First-principles data

In the lab, PdPbF4 (I4/mcm) shows a density of 6.92 g/cm³ (KBrF4 type, X-ray). HSE predicts that PdPbF₄ in I4/mcm, #140 has a theoretical smallest valence-to-conduction band separation at the same k-point of 3.40 eV, a calculated density of 6.77 g/cc and a ΔE vs. competing phases of -16 meV per atom.
When Co2PO4F (phase not stated) is measured, the Néel temperature is 14 K (magnetic susceptibility). r2SCAN+U fit to orders, Monte Carlo gives Co₂PO₄F in I4₁/amd, #141 (transition: Néel) a T_N (fit to magnetic configurations) of 44 K.